## clean (110) surface of tungsten, reaction HfCp2Me2 → Hf(C5H5)2Me* + Me* (HfCp2Me2 = bis(cyclopentadienyl)dimethylhafnium) at a full inhibitor layer of trimethoxy(propyl)silane (bound by Si(nPr)(OMe)3 → SiC5H13O2* + CH2O* + ½ H2; 2.0 per nm²), 1.48 nm² periodic slab model
rev-vdW-DF2//r2SCAN+rVV10 results
remark: not checked against measurements; a product has no bond to the surface, and might desorb; the inhibitors move aside, over an unknown barrier
ΔE_rxn (separated reactants → adsorbed products): 0.05 eV

## gaseous WOF, 10 Pa in N₂ carrier gas at 100 Pa
unimolecular rate theory on ωB97M(2)//PBE0-D3(BJ) results
remark: the same calculation in ωB97M-V missed its lab check on main-group rates; spin-orbit coupling is treated only roughly; a ground state's spin is unsure
log10 of the upper limit to the total single-step unimolecular decomposition rate in s⁻¹ at 100 °C: -68.8
log10 of the upper limit to the total single-step unimolecular decomposition rate in s⁻¹ at 200 °C: -52.2
log10 of the upper limit to the total single-step unimolecular decomposition rate in s⁻¹ at 300 °C: -41.5
log10 of the upper limit to the total single-step unimolecular decomposition rate in s⁻¹ at 400 °C: -33.9